Compound, Space group, Method, Remark, "E_mix (ref. KMgAuSe2 and KZnAuSe2, both P2/c) [meV per atom]"
K2MgZnAu2Se4, C222, hybrid DFT (HSE06), doubtful: the cell and its end members may not have kept one structure, 5.128